| Crystal | Case | Method | Remark | Result |
|---|---|---|---|---|
| reaction Ir(CH2CHCH2)(CO)3(g) + SiH4(g) → Ir(SiH3)(CO)3(g) + CH3CHCH2(g) | - | transition-state theory with Eckart tunneling on PW6B95-D3(BJ)//ωB97X-D3(BJ) | not checked against measurements; part of the path wasn't followed, so the barrier may be higher; one step's saddle wasn't found in DFT | log10 of the rate constant in cm³ molecule⁻¹ s⁻¹ (100 °C, high-pressure limit) -22.1; log10 of the rate constant in cm³ molecule⁻¹ s⁻¹ (200 °C, high-pressure limit) -20.2; log10 of the rate constant in cm³ molecule⁻¹ s⁻¹ (300 °C, high-pressure limit) -18.9; log10 of the rate constant in cm³ molecule⁻¹ s⁻¹ (400 °C, high-pressure limit) -17.9 |
| single N-for-O substitution in an amorphous oxide with cation composition In:Ga:Zn = 5:1:3 | - | HISS | a learned potential made the glass; not checked against measurements, and a related check on crystals missed; a single hole may be bound too weakly | standard deviation over sites of the transition level (+1/0) 0.53 eV; standard deviation over sites of the transition level (0/-1) 0.57 eV; standard deviation over sites of the transition level above valence band (+1/0) 0.47 eV; standard deviation over sites of the transition level above valence band (0/-1) 0.58 eV |
| amorphous InGaZnO4 quenched at 3 K/ps | In atom (with a share of the trapped electrons; neighbours O at 2.13, 2.15, 2.19 and 2.33 Å; nearest metal Ga at 2.73 Å; 4.96 Å from the defect) at an O vacancy holding one H (charge -1; as H on metal; the missing O was bonded to 3 Ga; nearest metals Ga at 1.9 Å, Ga at 2.4 Å, Ga at 2.5 Å, Ga at 2.7 Å and Zn at 3.4 Å) | DFT (r2SCAN) | such values missed their lab check, which had only other elements; a learned potential made the glass; it may ionize in a larger cell; metals trap two of the electrons, and in HSE06 such forms are almost never as stable as charge +1; the sign means little, as η is near 1 | quadrupole coupling C_Q of ¹¹⁵In -143 MHz; field-gradient asymmetry η 0.93 |
| O vacancy near the interface in HfO2/SiO2/Si(001) | 1.1 Å deep in amorphous HfO2 from its first interface with SiO2, interface 2, site bonded to 3 Hf | TASK | one site in one model; not converged with the cell's size; a lower structure may be missing; the same calculation in HSE06 missed its lab check | transition level above valence band of Si (+2/0) 0.91 eV |
| amorphous multicomponent oxide with In, Ga and Zn cations in a mole ratio of 1:3:6 | O atom (bonded to 1 Ga and 3 Zn at 1.86 to 2.09 Å), quenched structure 1, no defects | r²SCAN with semicore states | such values missed their lab check; a learned potential made the glass | quadrupole coupling C_Q of ¹⁷O -2.30 MHz |
| adsorbate-free Rh (111) facet | C atom (in C4H10AlO; bonded to H, O and 2 C) of reacted AlMe2(OiPr) (split into C4H10AlO (on Rh) and CH3 (on Rh)), 1.01 nm⁻² coverage | r²SCAN ΔSCF on r²SCAN+rVV10 geometries | its lab check passed, but had no case like this; other products may be lower | core-level C 1s binding energy (from the Fermi level, calibrated to one measured line) 286.19 eV |
| bare (0001) face of ruthenium | reaction AlMe2(OiPr) → AlMe(OiPr)* + Me* (AlMe2(OiPr) = isopropoxodimethylaluminium) at a full inhibitor layer of (dimethylamino)trimethylsilane (bound by SiMe3(NMe2) → SiC5H14N* + ½ H2; 1.9 per nm²), less one molecule per cell,, 10 Pa gas pressure, 1.57 nm² cell | transition-state theory on r²SCAN+rVV10 | not checked against measurements; an unconfirmed saddle; with estimated vibrations | log10 of the net rate per site in s⁻¹, ignoring competing reactions (150 °C) 4.4; log10 of the net rate per site in s⁻¹, ignoring competing reactions (250 °C) 4.3; log10 of the net rate per site in s⁻¹, ignoring competing reactions (350 °C) 4.2 |
| a shorted capacitor of tetragonal (P42/nmc) Hf0.5Zr0.5O2 (100) between W(110) electrodes | 8 cation planes thick, ordered alloy, clamped to the polar phase's lattice, pseudocubic indices, fourfold axis in the plane along the polar phase's long axis, bcc W strained to fit the film, abrupt single-domain model, at the narrower of its two interfaces | r²SCAN+rVV10 | not checked against measurements | areal density of contacts from the film's O to the electrode's W 16.4 per nm²; shortest length of contacts from the film's O to the electrode's W 2.08 Å; mean length of contacts from the film's O to the electrode's W 2.17 Å; areal density of contacts from the film's Zr to the electrode's W 15.1 per nm²; shortest length of contacts from the film's Zr to the electrode's W 2.91 Å; mean length of contacts from the film's Zr to the electrode's W 3.36 Å |
| a-HfO2 slab with 6.7 surface OH per nm² | reaction Hf(NEtMe)4 → HfC12H32N4(H)* (in which the surface's O-H bond parts, with what it took from the surface in brackets; Hf(NEtMe)4 = tetrakis(ethylmethylamido)hafnium) at a full inhibitor layer of butylphosphonic acid (bound by BuPO3H2 + OH* → PC4H10O3* + H2O; 3.3 per nm²), 10 Pa gas pressure, 1.19 nm² cell | transition-state theory on optB88-vdW//r²SCAN+rVV10 | not checked against measurements; an unconfirmed saddle; one patch of a glass that a learned potential made; the product can fall back, so it assumes a further step that takes 1 s; with estimated vibrations | log10 of the net rate per site in s⁻¹, ignoring competing reactions (150 °C) -15.1; log10 of the net rate per site in s⁻¹, ignoring competing reactions (250 °C) -16.1; log10 of the net rate per site in s⁻¹, ignoring competing reactions (350 °C) -16.8 |
| vacancy-compensated B-doped Pca2₁ HfO2, B on 12.5% of cation sites and vacancies on 3.12% of O sites | stress-free, single Hf28B4O62 special quasirandom structure, collective polarization reversal through the Pbcm intermediate with oxygen crossing the cation planes | r²SCAN+rVV10 | not checked against measurements | switching barrier 232.7 meV per formula unit; energy of the reversed state relative to the start, with the dopants left in place -10.1 meV per formula unit; spontaneous polarization (half the charge switched along c) 79.5 μC/cm² |
| wurtzite gallium nitride | Cu substitutional on Ga, charge +1, spin 3/2, about C3v symmetry, nucleus: Cu with 4 N at 1.96 Å, part of the defect and with the most spin | r²SCAN on HSE06 geometries | not checked against measurements | quadrupole coupling eQVzz/h of ⁶³Cu -3.60 MHz |
| Ta_Pt in the outermost atomic layer of Pt(111) | - | r²SCAN+rVV10 on rescaled rev-vdW-DF2 geometries | the same calculation in rev-vdW-DF2 missed its lab check on pure metals | substitution energy (Ta taken from solid Ta, Pt returned to solid Pt) -2.78 eV; segregation energy (from the like site 4.6 Å deep, negative if this site is favored) 1.07 eV |